Calculated properties

α-Al2O3 [R-3c], Ga on Al's site next to interstitial Cu, charge +2, spin 1/2, about C1 symmetry, nucleus: O with 1 Cu at 1.91 Å and 4 Al at 1.91 to 2.09 Å, 1.91 Å from the atom with the most spin / r²SCAN on HSE06 geometries (remark: in a test radical the isotropic part was over 25% off the all-electron value) / isotropic ¹⁷O hyperfine constant A_iso: -41.7 MHz / electron–nuclear dipolar coupling constant T for ¹⁷O (A∥ = A_iso + 2T): -18.9 MHz